DFT results

compound  symmetry  case  theory  remark  G0W0 correction to the HSE06 band gap [eV]
ZnInPSe  No. 160  -  derived from G₀W₀@HSE06  -  0.30
zinc-blende AlP  F-43m  -  derived from G₀W₀@HSE06  -  0.56
LaBi2O4Br  No. 14  start: HSE06  derived from G₀W₀@HSE06  -  0.69
Y(NO3)3  No. 146  -  derived from G₀W₀@HSE06  -  2.94
LaIn2Br5  No. 62  -  derived from G₀W₀@HSE06  -  1.16
ordered Mg0.2Zn0.8S  No. 82  -  derived from G₀W₀@HSE06  -  0.66
β-Ca3Al2N4  -  -  derived from G₀W₀@HSE06  -  0.96
Sr2Sc2O5  Ima2  -  derived from G₀W₀@HSE06  -  1.02
Ca2Ta2O7  No. 63  -  derived from G₀W₀@HSE06  -  0.93
ordered CdTe0.2S0.8  No. 82  -  derived from G₀W₀@HSE06  -  0.43
ZnInSbTe  No. 160  -  derived from G₀W₀@HSE06  -  0.27
CsBa2Ga2F11  No. 139  -  derived from G₀W₀@HSE06  -  2.80
Tl3PmS3  P21/m  -  derived from G₀W₀@HSE06  4f levels left out  0.49
Ta2O3(TeO3)2  P21/c  -  derived from G₀W₀@HSE06  -  0.90
ordered In0.75Ga0.25P  No. 215  -  derived from G₀W₀@HSE06  -  0.18
ZnAlSbTe  No. 160  -  derived from G₀W₀@HSE06  -  0.43
anti-Ruddlesden-Popper Sr4Sb2O  -  -  derived from G₀W₀@HSE06  -  0.59
YSb3S6  No. 11  start: HSE06  derived from G₀W₀@HSE06  -  0.23
BaPtF6  No. 148  -  derived from G₀W₀@HSE06  -  2.50
Rb2Pb2O3  No. 199  -  derived from G₀W₀@HSE06  -  0.91
scheelite CaWO4  -  -  derived from G₀W₀@HSE06  -  1.20
Rb2Pb2S3  No. 199  -  derived from G₀W₀@HSE06  -  0.71
Ba(BF4)F  No. 31  -  derived from G₀W₀@HSE06  -  2.71
Ba3PbCl8  No. 6  -  derived from G₀W₀@HSE06  -  1.49